Simulation summary

With DFT-PBEsol, we obtain for PtNi3Ge4 in Cmmm a lowest ω_opt(Γ) (< 0 if imaginary) of -60.92 cm^-1. With vdW-DF, we obtain for bcc potassium metal a K_0 of 7 GPa. Experiment gives K (Im-3m) a bulk modulus of 3.2 GPa (bcc, 298 K). With DFT-PBE, we obtain for LiInSn2As4 in I-4 (3 GPa) a harmonic mean of the directional hole effective masses of 0.121 m0. Calculations on CdMnTe2 in P-3m1 with DFT-r2SCAN yield a density of states within about 0.2 eV of the Fermi energy of 0.093 states/eV per atom, a degree of spin polarisation around E_F of 79.06 % and a max. atomic spin moment m_s of 4.296 Bohr magnetons.